MgMoO4 (C2/c) was studied in HISS, where its lowest optical-branch frequency at the BZ center (negative for an imaginary mode) equals -137.5 cm-1. Within DFT-PBEsol, SnPb2SrTe4 (P2/m) is found to have a lowest optical-branch frequency at the BZ center (negative for an imaginary mode) of 20.02 cm-1. Within DFT (r2SCAN), Zn2Ni3CoSc6 (I4mm) (+0.8% (001) biaxial strain) is found to have a lowest optical-branch frequency at the BZ center (negative for an imaginary mode) of 79.92 cm-1. Within DFT-PBEsol, V2CrFe (Fm-3m) is found to have a lowest optical-branch frequency at the BZ center (negative for an imaginary mode) of 251.3 cm-1.